First-principles data

Q: What does r2SCAN give for La6AgAl5 [Cmmm]?
A: The first-neighbor distance r(La–Al) is 3.30 Å and the first-neighbor distance r(La–Ag) is 3.31 Å.